HSE06 run on V_O + H near the interface of a-La2O3 on a-SiO2, 6.1 Å into the amorphous La2O3 from interface 1 (remark: one site in one model; a nearby site is lower; a lower state of another sort isn't counted; a lower structure may be missing; the passivant doesn't stay bonded at the defect; its depth differs with its charge; not checked against measurements) finished: binding energy (positive if bound) relative to interstitial H 5.5 Å into the amorphous La2O3 (Fermi level at the VBM of amorphous La2O3) = 0.08 eV